{"formula": "Mo((CH3)3CN)2(N(CH3)2)2 adsorbed on Mo(321) precovered with 5.4 Si per nm²", "case": "1.67 nm² cell", "xc": "rev-vdW-DF2", "net Bader charge on the adsorbate [e]": -1.85, "work function change on adsorption [eV]": -1.17, "highest harmonic wavenumber of the adsorbate [cm-1]": 3122}
{"formula": "an O vacancy with added N near the interface of amorphous HfO2 on amorphous In2O3", "case": "5.4 Å into the amorphous HfO2 from interface 1", "xc": "HSE06", "remark": "one site in one model; shallow levels aren't counted; the passivant doesn't stay bonded at the defect; the defect moves or rebonds away from this site; a nearby site is lower; a lower state of another sort isn't counted; includes a wider rearrangement of the stack; a more oxidized form may be more stable", "stable charge with the Fermi level at the VBM of amorphous In2O3 [e]": 5}
{"formula": "β-Ga2O3", "case": "Si_{i} center, charge +4, no free-carrier scattering, 1e20 defects/cm³", "xc": "PBEsol (partly with r2SCAN force constants) + T-matrix and Boltzmann transport", "remark": "the same calculation in r2SCAN missed its lab check on dopants that give free carriers; the defect's scattering is probably a little low; rough, as a distortion around the defect is nearly unstable", "mean phonon-defect scattering rate (1.5 THz) [ns⁻¹]": 160, "mean phonon-defect scattering rate (2 THz) [ns⁻¹]": 200, "mean phonon-defect scattering rate (3 THz) [ns⁻¹]": 290, "mean phonon-defect scattering rate (4 THz) [ns⁻¹]": 220, "mean phonon-defect scattering rate (6 THz) [ns⁻¹]": 240}
{"formula": "ferroelectric Pca21-phase HfO2 with uncompensated V_O (3.12% of O sites)", "case": "(001) film at +2% biaxial strain, Hf32O62 cell, uniform polarization reversal with oxygen crossing the cation planes, through Pbcm", "xc": "r2SCAN+rVV10", "remark": "this method missed its lab check; real films switch at far lower fields", "intrinsic coercive field from the path's steepest slope (forward) [MV/cm]": 14.8, "intrinsic coercive field from the path's steepest slope (backward) [MV/cm]": 14.8}
{"formula": "h-BN", "case": "C_{N} center, net spin 0 μB at charge +1 and 1 μB at charge 0", "xc": "r²SCAN", "remark": "one charge would lose its carrier to a band; such barriers missed their lab check, and real ones can be far lower", "classical capture barrier from the configuration-coordinate curves (hole capture at charge 0) [eV]": 0.17, "Marcus capture barrier (hole capture at charge 0) [eV]": 0.17}
{"formula": "hafnon (HfSiO4)", "case": "vanadium replacing Hf, in its lowest form at each charge", "xc": "DD-r2SCAN", "remark": "the supercell may bias an open shell's anisotropy; not checked against measurements", "slope of the formation energy with tensile biaxial strain in the (001) plane (charge 0) [meV/%]": 147, "slope of the formation energy with tensile strain under uniaxial stress along [100] (charge 0) [meV/%]": 70}
{"formula": "the reaction IrCl(CO)3* → Ir(CO)3* + Cl* on Ir(111) precovered with 3.9 C2H5 per nm²", "case": "1.03 nm² cell", "xc": "optB88-vdW//rev-vdW-DF2", "remark": "the same calculation in rev-vdW-DF2 missed its lab check on clean surfaces' barriers; the saddle has no imaginary mode on a rigid slab", "energy of the transition state relative to the gas-phase reactant [eV]": -2.22, "energy of the transition state less that on the clean surface, both relative to the gas [eV]": 0.87}
{"formula": "GaN", "case": "S_{N}-H_{i} pair, net spin 0 μB at charge +2 and 1 μB at charge +1", "xc": "r²SCAN", "remark": "one charge is never the lowest (negative U); the pair isn't bound at some charges", "mass-weighted displacement ΔQ between the charge states (+2/+1) [amu^½ Å]": 2.48, "largest displacement of an atom between the charge states (+2/+1) [Å]": 0.28}